Simulation summary

| compound | space group | functional | remark | heat of formation [eV/atom] |
|---|---|---|---|---|
| Ti<sub>3</sub>CN<sub>2</sub> | P2<sub>1</sub>/m, monoclinic | GGA-PBEsol | - | -1.64 |
| ScTaO<sub>4</sub> | Cmmm, orthorhombic | GGA-PBE | - | -3.16 |
| Mg₂Zn₂SSeTe₂ | Pm | RPBE | doubtful: it includes the strain energy of another functional's geometry | -0.79 |
| In<sub>5</sub>AlN<sub>4</sub>AsP | Cm, monoclinic | GGA-PBE | - | -0.04 |
| ScAlO<sub>3</sub> | C2/m, monoclinic | RPBE | doubtful: it includes the strain energy of another functional's geometry | -3.05 |
| HfPt<sub>2</sub>S<sub>6</sub> | P-31m, trigonal | SevenNet-0+D3(BJ) (machine-learned potential) | doubtful: it relaxed to a cell whose proportions differ from the given one's by over 8% | -0.81 |
| YInSc<sub>8</sub>Ga<sub>2</sub>N<sub>12</sub> | C2/m, monoclinic | r²SCAN | - | -1.58 |
| TiV3Al2C2 | P3m1 | r²SCAN | doubtful: it includes the strain energy of another functional's geometry | -0.67 |